According to DFT (PBEsol), a substitutional molybdenum impurity at the nickel site in PdNiGe [P4/nmm] (1 in 8) has a substitution energy of 2.37 eV. According to PET-OMAD-S (machine-learned potential), a substitutional aluminum impurity at the zinc site (8-fold site) in CaCu$_2$Zn$_9$ [P6/mmm] (1 in 27) has a substitution energy of -0.16 eV. According to DFT (LDA), a substitutional bismuth impurity at the antimony site in In$_3$AlP$_3$Sb [Pm] (1 in 4) (remark: doubtful: it includes the strain energy of another functional's geometry) has a substitution energy of 0.50 eV. According to hybrid DFT (HSE06), a substitutional phosphorus impurity at the oxygen site (site 2 of 4) in monoclinic LaVO$_4$ (1 in 16) has a substitution energy of 6.05 eV. According to r²SCAN+D3(BJ)-ATM, Rb substituting for Ba in BaHOI [Pnma] (1 in 8) has a substitution energy of 4.75 eV. According to SCAN+rVV10, Mn substituting for Cr in YCr2O6 [P-31m] (1 in 6) (remark: doubtful: it includes the strain energy of another functional's geometry) has a substitution energy of -0.01 eV. At the DFT (r2SCAN) level, a substitutional strontium impurity at the yttrium site in pyrochlore Y$_2$Mo$_2$O$_7$ (1 in 8) shows a substitution energy of 1.51 eV. According to hybrid DFT (HSE06), a substitutional cobalt impurity at the nickel site in V$_7$Ni [Im-3m] (1 in 4) has a substitution energy of 0.07 eV. According to PET-MAD-S 1.6 (machine-learned potential), a substitutional cadmium impurity at the mercury site in Cu$_2$HgSnSTe$_3$ [Cm] (1 in 4) has a substitution energy of -0.82 eV. At the r²SCAN+rVV10 level, a substitutional vanadium impurity at the arsenic site (3-fold site) in As$_2$Se$_3$ [C2/m] (1 in 12) shows a substitution energy of -1.30 eV. At the hybrid DFT (HSE06) level, a substitutional nickel impurity at the tungsten site (6-fold site) in W$_2$As$_3$ [C2/m] (1 in 12) (remark: doubtful: it includes the strain energy of another functional's geometry) shows a substitution energy of 0.63 eV. According to GAM, a substitutional iron impurity at the cadmium site in CdCN$_2$ [R-3m] (1 in 13) (remark: doubtful: it includes the strain energy of another functional's geometry) has a substitution energy of 1.08 eV. At the r²SCAN+SOC level, a substitutional indium impurity at the bismuth site in Pd$_2$BiO$_4$ [P-1] (1 in 4) (remark: doubtful: it includes the strain energy of another functional's geometry) shows a substitution energy of -0.71 eV. At the PET-MAD-S 1.6 (machine-learned potential) level, a substitutional phosphorus impurity at the sulfur site in 2H-TaS$_2$ (1 in 16) (remark: doubtful: it includes the strain energy of another functional's geometry) shows a substitution energy of 2.05 eV. According to DFT (PBEsol), a substitutional zinc impurity at the iron site in ScCoFeGe$_2$ [I-4m2] (1 in 5) has a substitution energy of 0.65 eV. According to DFT (PBEsol), a substitutional bismuth impurity at the antimony site in CsKAgSb [P2$_1$/m] (1 in 8) has a substitution energy of 0.28 eV.